First-principles data

According to HSE06+D3(BJ), ordered Sb2Se0.5STe1.5 (space group Cm) (remark: doubtful: it includes the strain energy of another functional's geometry) has a formation energy referenced to the R3m phases of Sb4Se3Te3 and Sb4S3Te3 of -1.656 meV per atom. At the r2SCAN+D3(BJ) level, Sb8SeS5Te6 (space group Cm) (remark: doubtful: it includes the strain energy of another functional's geometry) shows a formation energy referenced to the R3m phases of Sb4Se3Te3 and Sb4S3Te3 of -2.683 meV per atom.